methylated amorphous SiO2 (a model of SiOCH), with 2.8 Si-CH3 and 1.4 OH per nm², carrying the product of O-H* + RuCp2 → O-Ru(C5H5)* + CpH, reaction Ru(C5H5)* + H2 → RuH* + CpH, in-plane cell area 1.45 nm², pressure of the gas 10 Pa; transition-state theory on HSE06-D3(BJ)//r2SCAN+rVV10 (remark: not checked against measurements; one patch of a glass that a learned potential made; the slab may have a lower form; with estimated vibrations); kB T² d ln k_des/dT for the gaseous product at 250 °C 2.73 eV; log10 of the rate coefficient for desorption of the gaseous product in s⁻¹ at 250 °C -7.7
ordered Hf₀.₅Zr₀.₅O₂ [Pc], Inᵢ, ordered alloy, at the energy minimum of the migration path; HSE06 (remark: a rival form or path lies close; not checked against measurements); relaxation volume for q = +1, EF at the VBM 20.5 Å³; defect relaxation volume in charge state +1 at EF = E_CBM 22.3 Å³
SrTiO₃/SrZrO₃ superlattice (perovskite structure, (001) orientation), alternating layers 1 and 1 cation planes thick, mechanically free; PBEsol (remark: not checked against measurements); total energy relative to the perovskite end members (0.5 SrTiO₃ + 0.5 SrZrO₃) 67.3 meV per formula unit
SrPt₂Cd₄ [P4₂/mnm], r2SCAN lattice parameters and atomic positions; HSE06; average Fermi velocity 10.3 ×10⁵ m/s
initially bare monoclinic HfO2(-111), after adsorbing 6.9 HCl per nm², reaction HCl(g) → HCl(surface, split or whole), 1.31 nm² cell; HSE06//r2SCAN+rVV10 (remark: not checked against measurements; a rebuilt layer, which a real surface needn't reach); avg. reaction energy, zero to current coverage -1.19 eV; mean energy change of the reaction on going from 5.3 nm⁻² to this coverage -0.53 eV
surface step CH₂CH(CH₂)O* + O* → CH₂CH(CH)O* + OH* on the (111) face of iridium; r2SCAN+rVV10//rev-vdW-DF2 (remark: the same calculation in rev-vdW-DF2 missed its lab check); reaction barrier referenced to the separately adsorbed reactants 1.41 eV
Al on Zr's site in a stack of monoclinic ZrO₂(010) between TiN(001) electrodes, in the m-ZrO₂ dielectric, 10.7 Å from the terminating plane of the electrode at interface 2, first shell of 7 O, density per area 9.2×10¹³ cm⁻²; HSE06 (remark: one site in one model); q at EF of the electrode -1 e; electrons donated by the defect to the electrode (Bader) -0.38; d(Al–O), shortest bond of the Al atom 1.9 angstrom; Bader partial charge of Al 2.59 e
β-Si3N4(0001) with 6.0 NH2 and 6.0 NH per nm², band of the symmetric N-H stretch of NH2 bonded to Si (one mode per cell) at the reacting site after the step N-H* + MoF6 → N-MoF5* + HF, 1.5 nm² cell; PBEsol (remark: the product may have lower forms); avg. bond length (stretching bonds) 1.022 angstrom